Simulation summary

According to MACE-MPA-0 (machine-learned potential), CaPbY4O8 (F-43m) has a compression modulus of 105 GPa.
At the DFT-PBEsol level, tetragonal intermetallic Ti₈MgPdZn₂ (I4/mmm) shows a compression modulus of 117 GPa.
According to DFT (LDA), cubic titanium (Ti) (Fm3̄m) has a compression modulus of 124 GPa. As measured, Ti (P63/mmc) has a bulk modulus of 104 GPa (293 K).
According to rev-vdW-DF2, 1T-TiSeS has a compression modulus of 38 GPa.